Computed values

According to transition-state theory on optB88-vdW//r2SCAN+rVV10, tricarbonyl(trimethylenemethane)ruthenium adsorbed on a full inhibitor layer of acetic acid (bound by AcOH → C2H3O2* + ½ H2; 5.6 per nm²), less one molecule per cell, on bare (100) face of TiN (surface cell area 1.78 nm²) (remark: not checked against measurements; with estimated vibrations) has an Arrhenius activation energy E_a,des for desorption of the intact molecule, T = 250 °C of 1.13 eV, a log10 of the molecular desorption rate constant in s⁻¹ at 150 °C of 4.0, a log10 of the molecular desorption rate constant in s⁻¹ at 250 °C of 6.6 and a log10 of the molecular desorption rate constant in s⁻¹ at 350 °C of 8.3.
At the transition-state theory on r2SCAN+rVV10 level, bis(ethylcyclopentadienyl)ruthenium adsorbed on a full inhibitor layer of 1,3-dimethylimidazol-2-ylidene (bound by IMe + H* → C5H9N2*; 0.7 per nm²) on amorphous SiO2 with 4.1 OH per nm² (1.45 nm² cell) (remark: not checked against measurements; one patch of a glass that a learned potential made; the slab has a lower form; with estimated vibrations) shows an Arrhenius activation energy E_a,des for desorption of the intact molecule, T = 250 °C of 1.01 eV, a log10(A_des / s⁻¹) for molecular desorption at 250 °C of 18.2, a log10 of the molecular desorption rate constant in s⁻¹ at 150 °C of 6.2, a log10 of the molecular desorption rate constant in s⁻¹ at 250 °C of 8.6 and a log10 of the molecular desorption rate constant in s⁻¹ at 350 °C of 10.1.
At the transition-state theory on ωB97M-V//r2SCAN+rVV10 level, dichlorobis(cyclopentadienyl)hafnium adsorbed on a full inhibitor layer of bis(dimethylamino)dimethylsilane (bound by SiMe2(NMe2)2 + H* → SiC4H12N* + C2H7N; 1.7 per nm²) on a-HfO2 with an OH site density of 6.7 sites/nm² (surface cell area 1.19 nm²) (remark: not checked against measurements; one patch of a glass that a learned potential made; with estimated vibrations) shows an Arrhenius activation energy E_a,des for desorption of the intact molecule, T = 250 °C of 0.67 eV, a log10 of the molecular desorption rate constant in s⁻¹ at 150 °C of 9.6, a log10 of the molecular desorption rate constant in s⁻¹ at 250 °C of 11.2 and a log10 of the molecular desorption rate constant in s⁻¹ at 350 °C of 12.2.
According to transition-state theory on optB88-vdW//r2SCAN+rVV10, MoCl5 adsorbed on a full inhibitor layer of methanesulfonic acid (bound by MeSO3H + NH2* → CH3SO3* + NH3; 3.4 per nm²), less one molecule per cell, on amorphous Si3N4 with 4.3 NH2 and 4.3 NH per nm² (1.16 nm² cell) (remark: not checked against measurements; one patch of a glass that a learned potential made; the slab has a lower form; with estimated vibrations) has an Arrhenius activation energy E_a,des for desorption of the intact molecule, T = 400 °C of 1.19 eV, a log10 of the molecular desorption rate constant in s⁻¹ at 250 °C of 7.6, a log10 of the molecular desorption rate constant in s⁻¹ at 400 °C of 10.2 and a log10 of the molecular desorption rate constant in s⁻¹ at 550 °C of 11.8.
At the transition-state theory on rev-vdW-DF2//r2SCAN+rVV10 level, RuO4 adsorbed on amorphous WO3 surface bearing 4.1 OH groups per square nanometer, a model of the native oxide on W metal (surface cell area 1.46 nm²) (remark: not checked against measurements; one patch of a glass that a learned potential made) shows an Arrhenius activation energy E_a,des for desorption of the intact molecule, T = 250 °C of 0.38 eV, a log10 of the molecular desorption rate constant in s⁻¹ at 150 °C of 11.1, a log10 of the molecular desorption rate constant in s⁻¹ at 250 °C of 12.0, a log10 of the molecular desorption rate constant in s⁻¹ at 350 °C of 12.6 and a log10 of the molecular desorption rate constant in s⁻¹ at 450 °C of 13.0.
At the transition-state theory on r2SCAN+rVV10 level, MoCl5 adsorbed on a full inhibitor layer of bis(dimethylamino)dimethylsilane (bound by SiMe2(NMe2)2 → SiC6H17N2* + ½ H2; 2.0 per nm²), less one molecule per cell, on clean Mo(110) (surface cell area 1.54 nm²) (remark: not checked against measurements; the inhibitors move aside, over an unknown barrier; with estimated vibrations) shows an Arrhenius activation energy E_a,des for desorption of the intact molecule, T = 400 °C of 6.72 eV, a log10(A_des / s⁻¹) for molecular desorption at 400 °C of 18.1, a log10 of the molecular desorption rate constant in s⁻¹ at 250 °C of -46.7, a log10 of the molecular desorption rate constant in s⁻¹ at 400 °C of -32.2 and a log10 of the molecular desorption rate constant in s⁻¹ at 550 °C of -23.1.
At the transition-state theory on optB88-vdW//r2SCAN+rVV10 level, MoCl5 adsorbed on a full inhibitor layer of (dimethylamino)trimethylsilane (bound by SiMe3(NMe2) + H* → SiC3H9* + C2H7N; 3.4 per nm²), less one molecule per cell, on a-TiO2 with an OH site density of 4.1 sites/nm² (surface cell area 1.46 nm²) (remark: not checked against measurements; one patch of a glass that a learned potential made; with estimated vibrations) shows an Arrhenius activation energy E_a,des for desorption of the intact molecule, T = 400 °C of 0.94 eV, a log10 of the molecular desorption rate constant in s⁻¹ at 250 °C of 9.5, a log10 of the molecular desorption rate constant in s⁻¹ at 400 °C of 11.5 and a log10 of the molecular desorption rate constant in s⁻¹ at 550 °C of 12.8.
According to transition-state theory on rev-vdW-DF2//r2SCAN+rVV10, (tert-butylimido)tris(dimethylamido)tantalum adsorbed on clean Ru(0001) (surface cell area 1.01 nm²) (remark: this method missed its lab check on desorption; crowded by its periodic images) has an Arrhenius activation energy E_a,des for desorption of the intact molecule, T = 250 °C of 3.30 eV, a log10 of the molecular desorption rate constant in s⁻¹ at 150 °C of -15.7, a log10 of the molecular desorption rate constant in s⁻¹ at 250 °C of -8.1, a log10 of the molecular desorption rate constant in s⁻¹ at 350 °C of -3.1 and a log10 of the molecular desorption rate constant in s⁻¹ at 450 °C of 0.6.